Simulation summary

Task: estimate the PBEsol result for a neutral Rh vacancy in YRh2 (Fd-3m) (24-atom cell, Rh-rich).
Answer: defect formation enthalpy ΔHf 2.48 eV

Task: estimate the MACE-MPA-0 (machine-learned potential) result for a neutral selenium vacancy in ordered PbS0.5Se0.5 (R-3m, No. 166) (vs. pure elements, 28 atoms/cell).
Answer: defect formation enthalpy ΔHf 1.96 eV

Q: What does optB86b-vdW give for a neutral native magnesium interstitial in Mg3Sb2 (P-3m1, No. 164) (Mg-rich chemical potentials, 45 atoms per supercell, biaxial ε∥ = -1.5% in (0001)) (remark: doubtful: it includes the strain energy of another functional's geometry)?
A: The defect formation enthalpy ΔHf is 1.35 eV.

Task: estimate the r2SCAN+rVV10 result for a neutral zirconium vacancy (site 2 of 2) in ordered Sc0.5In0.5ZrN2 (R3m, No. 160) (vs. pure elements, 32 atoms/cell) (remark: doubtful: it includes the strain energy of another functional's geometry).
Answer: defect formation enthalpy ΔHf 3.44 eV

Q: What does r2SCAN give for a neutral native iron interstitial in tetragonal FeTe (P4/nmm, No. 129) (32-atom supercell, Te-rich conditions) (remark: doubtful: it includes the strain energy of another functional's geometry)?
A: The defect formation enthalpy ΔHf is 0.07 eV.

Q: What does rev-vdW-DF2 give for a neutral selenium vacancy in PdSe2 (Pbca, No. 61) (24-atom supercell, Se-rich conditions) (remark: doubtful: it includes the strain energy of another functional's geometry)?
A: The defect formation enthalpy ΔHf is 0.95 eV.

Task: estimate the PET-OMAD-S (machine-learned potential) result for a neutral Nb vacancy (site 1 of 2) in TiTa3Nb2N6 (Pm) (24-atom cell, from the pure elements).
Answer: defect formation enthalpy ΔHf 2.14 eV

Q: What does MACE-MPA-0 (machine-learned potential) give for neutral aluminum on the gallium site in ordered Ga0.2Al0.8N (R3m, No. 160) (vs. pure elements, 40 atoms/cell)?
A: The defect formation enthalpy ΔHf is -1.87 eV.

Q: What does LDA give for a neutral boron interstitial defect in ZrN (P63/mmc, No. 194) (36-atom supercell, Zr-rich conditions) (remark: doubtful: it includes the strain energy of another functional's geometry)?
A: The defect formation enthalpy ΔHf is 3.37 eV.

Q: What does MACE-MPA-0 (machine-learned potential) give for a neutral vanadium vacancy in V2Ti3Si3 (P63/mcm, No. 193) (vs. pure elements, 32 atoms/cell)?
A: The defect formation enthalpy ΔHf is 2.65 eV.

Task: estimate the r2SCAN result for a neutral niobium vacancy in NbScB2 (Pmn21, No. 31) (vs. pure elements, 32 atoms/cell).
Answer: defect formation enthalpy ΔHf 4.42 eV

Task: estimate the PBEsol+D3(BJ) result for a neutral O interstitial in wurtzite AlN (P63mc) (48-atom cell, from the pure elements) (remark: doubtful: it includes the strain energy of another functional's geometry).
Answer: defect formation enthalpy ΔHf 1.07 eV

Task: estimate the PET-MAD-S 1.6 (machine-learned potential) result for a neutral boron interstitial defect in ordered Zr0.25Ti0.75Si (Pm, No. 6) (vs. pure elements, 32 atoms/cell).
Answer: defect formation enthalpy ΔHf 0.88 eV

Q: What does vdW-DF give for a neutral selenium vacancy (next to 1 Ta and 2 W) in a sheet of WTaSe4 (vs. pure elements, 36 atoms/cell) (remark: doubtful: it includes the strain energy of another functional's geometry)?
A: The defect formation enthalpy ΔHf is 2.26 eV.

Q: What does PET-OMat-S (machine-learned potential) give for a neutral selenium vacancy in a sheet of Sc2SeTe2 (vs. pure elements, 35 atoms/cell)?
A: The defect formation enthalpy ΔHf is 3.38 eV.

Q: What does PBE give for a neutral sulfur vacancy (next to 2 Mo and 1 Nb) in a sheet of ReMoNbS6 (vs. pure elements, 27 atoms/cell)?
A: The defect formation enthalpy ΔHf is 2.66 eV.

Task: estimate the AM05 result for a neutral Ge-on-Si antisite in Ge5Si (P3m1) (24-atom cell, Ge-rich).
Answer: defect formation enthalpy ΔHf 0.07 eV

Q: What does PBEsol give for a neutral carbon interstitial defect in AgCuRu (I4mm, No. 107) (vs. pure elements, 27 atoms/cell)?
A: The defect formation enthalpy ΔHf is 3.61 eV.

Task: estimate the SevenNet-l3i5 (machine-learned potential) result for neutral strontium on the tellurium site (9-fold site) in HfSrSb2Te2 (Pmm2, No. 25) (24-atom supercell, -0.75% in-plane biaxial strain, (100)-oriented in the ordered crystal's frame, pure-element reservoirs).
Answer: defect formation enthalpy ΔHf 0.74 eV

Q: What does PBEsol give for a neutral Sb vacancy (site 2 of 2) in In3AsSb2 (P3m1) (24-atom cell, from the pure elements)?
A: The defect formation enthalpy ΔHf is 2.05 eV.

Task: estimate the PBEsol result for a neutral oxygen interstitial defect in ScGa5N6 (R3, No. 146) (vs. pure elements, 24 atoms/cell).
Answer: defect formation enthalpy ΔHf 0.55 eV

Q: What does MACE-MPA-0 (machine-learned potential) give for a neutral native oxygen interstitial in Ta2O5 (Cmmm, No. 65) (28-atom supercell, Ta-rich conditions)?
A: The defect formation enthalpy ΔHf is 5.03 eV.

Task: estimate the SevenNet-0 (machine-learned potential) result for a neutral chromium vacancy in Nb3CrS6 (P6322, No. 182) (vs. pure elements, 40 atoms/cell).
Answer: defect formation enthalpy ΔHf 1.72 eV

Q: What does PBEsol give for a neutral Nb vacancy in TaNbP2 (Imm2) (36-atom cell, from the pure elements) (remark: doubtful: it includes the strain energy of another functional's geometry)?
A: The defect formation enthalpy ΔHf is 4.90 eV.

Task: estimate the PET-OMat-S (machine-learned potential) result for neutral germanium on the silicon site (site 1 of 5) in GeSi5 (P-3m1, No. 164) (48-atom supercell, Ge-rich conditions).
Answer: defect formation enthalpy ΔHf 0.06 eV

Task: estimate the r2SCAN result for a neutral lithium interstitial defect in GeC3 (P-4m2, No. 115) (32-atom supercell, C-rich conditions) (remark: doubtful: it includes the strain energy of another functional's geometry).
Answer: defect formation enthalpy ΔHf 3.91 eV

Q: What does PBE give for a neutral copper vacancy in CuP2 (P21/c, No. 14) (24-atom supercell, P-rich conditions) (remark: doubtful: it includes the strain energy of another functional's geometry)?
A: The defect formation enthalpy ΔHf is 0.35 eV.

Q: What does PBEsol give for a neutral arsenic vacancy in MoAs (P63/mmc, No. 194) (32-atom supercell, Mo-rich conditions)?
A: The defect formation enthalpy ΔHf is 2.38 eV.

Task: estimate the MACE-MPA-0+D3(BJ) (machine-learned potential) result for neutral aluminum on the antimony site (next to 3 Al and 1 Ga) in AlGa2Sb3 (P3m1, No. 156) (vs. pure elements, 24 atoms/cell).
Answer: defect formation enthalpy ΔHf 1.62 eV

Q: What does PBEsol give for a neutral Se vacancy (next to 3 Mo) in WMoSe4 (P-6m2) (24-atom cell, from the pure elements) (remark: doubtful: it includes the strain energy of another functional's geometry)?
A: The defect formation enthalpy ΔHf is 3.04 eV.

Task: estimate the PBEsol result for a neutral lithium interstitial defect in α-quartz SiO2 (P3121, No. 152) (27-atom supercell, O-rich conditions).
Answer: defect formation enthalpy ΔHf 1.32 eV

Q: What does PBE give for a neutral native tin interstitial in SnCd2Se3 (P-3m1, No. 164) (vs. pure elements, 24 atoms/cell)?
A: The defect formation enthalpy ΔHf is 2.62 eV.